a-SiO2 with a surface OH coverage of 4.1 per nm², (cyclopentadienyl)tris(dimethylamido)hafnium adsorbed on a full inhibitor layer of trimethoxy(propyl)silane (bound by Si(nPr)(OMe)3 + H* → SiC5H13O2* + CH4O; 2.8 per nm²), 1.45 nm² supercell | rev-vdW-DF2//r²SCAN+rVV10 (remark: not checked against measurements; one patch of a glass that a learned potential made; the slab has a lower form) | E_ads of the molecule (negative = bound): -0.64 eV
W(110) (clean surface), bis(dimethylamino)dimethylsilane adsorbed, 1.13 nm² supercell | RPBE//r²SCAN+rVV10 (remark: not checked against measurements) | E_ads of the molecule (negative = bound): 0.62 eV